tetragonal PbSc2SrO6 in P4/mmm, at a pressure of 9 GPa by DFT-PBEsol => a-axis lattice constant 4.001 Å, cell parameter along the c axis 8.031 Å, mass density 6.208 g/cm^3, mean nearest-neighbour (NN) spacing 2.162 Å, smallest first-neighbour distance of lead 2.829 Å, longest Pb–neighbour distance in the first coordination sphere 2.906 Å
D022 Ni3V, at a pressure of 16 GPa by DFT-PBE => a-axis lattice constant 3.453 Å, cell parameter along the c axis 7.062 Å, mass density 8.953 g/cm^3, mean nearest-neighbour (NN) spacing 2.442 Å, smallest first-neighbour distance of nickel 2.442 Å, longest Ni–neighbour distance in the first coordination sphere 2.469 Å; vs expt.: Ni3V (TiAl3 type (DO22), I4/mmm) at ambient pressure: a = 3.55 Å